Task: estimate the LDA result for the point defect Zr$_\text{Hf}$ (site 2 of 4) in ordered HfS$_{0.75}$SeTe$_{0.25}$ in P3m1 (doped with 25% zirconium).
Answer: electronic DOS in a window of about ±0.4 eV centered on the Fermi energy 0.199 states/eV per atom

Task: estimate the r²SCAN+D3(BJ) result for a nanosheet of ordered W$_{0.5}$Mo$_{0.5}$S$_{1.5}$Te$_{0.5}$ in Cm (thickness 1 layer) (remark: doubtful).
Answer: VBM depth below vacuum 6.06 eV

Task: estimate the MACE-MPA-0 (machine-learned potential) result for a (111) slab of Fe$_3$As (iron arsenide) in Pm$\bar{3}$m (film 6.2 angstroms in thickness).
Answer: surface energy σ 1.16 J m-2

Q: What does PBEsol give for a (010) slab of In$_2$GaP$_2$Sb in Imm2 (film 6.3 angstroms in thickness)?
A: The EA is 4.45 eV.

Task: estimate the r²SCAN+D3(BJ) result for a sheet of ZnBi2F12 in P-1 (1 layer).
Answer: EA 7.82 eV

Task: estimate the r2SCAN result for Hf substituting for Zr (next to 4 Mg and 8 Zr) in MgZr4Zn in P4/mmm (1 in 16) (remark: doubtful: it relaxed to a cell whose proportions differ from the given one's by over 8%).
Answer: energy of substitution 0.09 eV

Q: What does PBEsol give for a neutral Zr-on-Y antisite (6-fold site) in Y3Zr2N4 in P-3m1 (36-atom cell, from the pure elements)?
A: The formation enthalpy is 0.12 eV.

Task: estimate the r²SCAN+rVV10 result for a (100) slab of CsHO in Pnma (film 8.8 angstroms in thickness).
Answer: EA 0.50 eV

Q: What does r²SCAN+rVV10 give for intermetallic V$_2$MoCr in P4/mmm?
A: The electronic DOS in a window of about ±0.2 eV centered on the Fermi energy is 0.811 states/eV per atom and the mean carrier speed at the Fermi energy is 4.978 10⁵ m/s.

Q: What does PBEsol+SOC give for U2O2Te in I4/mmm?
A: The largest local magnetic moment (spin contribution) is 2.276 Bohr magnetons and the magnitude of the largest atomic orbital magnetic moment is 1.974 Bohr magnetons.

Q: What does LDA give for K2IrO4 in C2/m?
A: The electronic DOS in a window of about ±0.2 eV centered on the Fermi energy is 0.702 states/eV per atom.

Q: What does r2SCAN give for the (110) surface of Mg3Sc4Cu in P4/mmm (6.9 Å film)?
A: The mean nearest-neighbour distance is 2.929 angstrom, the distance between the top and bottom atomic planes of the slab is 4.571 angstrom and the shortest interatomic distance is 2.625 angstrom.